Simulation summary

| Compound | Space group | Theory | Result |
|---|---|---|---|
| Ba2InGaO5 | Cmc21 | r2SCAN | c-axis hole effective mass 3.1 m₀; mh* (∥ a) 5.8 m₀; hole eff. mass (b direction) 16 m₀ |
| BiCdSe2I | C2/m | r2SCAN+rVV10 | effective hole mass along a direction tilted 7° from the c axis 0.89 m₀; hole eff. mass (b direction) 0.91 m₀; hole effective mass at 7° from the a* axis 1.0 m₀ |
| Ba2PCl | R-3m | r2SCAN+rVV10 | basal-plane hole effective mass 2.8 m₀; c-axis hole effective mass 11 m₀ |
| CeOBr2 | P21/m | r2SCAN+rVV10 | hole effective mass at 14° from the a axis 1.6 m₀; hole mass 14° off the ab-plane normal 3.9 m₀; hole eff. mass (b direction) 6.4 m₀ |
| Pu2O(PO4)2 | Cmce | r2SCAN | hole eff. mass (b direction) 11 m₀; mh* (∥ a) 17 m₀ |
| Na2Pd(SeO3)2 | C2/m | r2SCAN | hole eff. mass (b direction) 3.4 m₀ |
| YPuO5 | C2/c | r2SCAN | hole effective mass perpendicular to the bc plane 1.6 m₀; c-axis hole effective mass 6.4 m₀; hole eff. mass (b direction) 6.7 m₀ |
| AgBiS2 | R-3m | r2SCAN+rVV10 | basal-plane hole effective mass 1.2 m₀; c-axis hole effective mass 1.1 m₀ |
| Na3PmBi2Te6 | C2/m | r2SCAN+rVV10 | hole effective mass at 6° from the a axis 0.32 m₀; hole eff. mass (b direction) 0.77 m₀; hole mass 6° off the ab-plane normal 1.2 m₀ |
| Fr3PtH5 | P4/mbm | r2SCAN+rVV10 | basal-plane hole effective mass 0.59 m₀; c-axis hole effective mass 0.66 m₀ |
| CsKGa2Cl8 | R-3 | r2SCAN+rVV10 | basal-plane hole effective mass 12 m₀; c-axis hole effective mass 10 m₀ |
| EuGa3(BO3)4 | C2 | r2SCAN | hole eff. mass (b direction) 1.7 m₀; hole effective mass at 14° from the a axis 3.3 m₀; hole mass 14° off the ab-plane normal 8.6 m₀ |
| MgHSe | C2/m | r2SCAN+rVV10 | hole effective mass at 6° from the a* axis 3.0 m₀; hole eff. mass (b direction) 3.5 m₀; effective hole mass along a direction tilted 6° from the c axis 6.0 m₀ |
| C4H16Cl4CuN2O2 | C2/c | r2SCAN+rVV10 | hole eff. mass (b direction) 5.4 m₀; mh* (∥ a) 7.1 m₀ |
| Ag2GeO3 | P212121 | r2SCAN | hole eff. mass (b direction) 1.3 m₀; mh* (∥ a) 1.5 m₀; c-axis hole effective mass 3.1 m₀ |
| NaSH | P21/m | r2SCAN | hole effective mass at 13° from [10−1] 0.91 m₀; hole eff. mass (b direction) 1.6 m₀; hole effective mass at 10° from [101] 2.5 m₀ |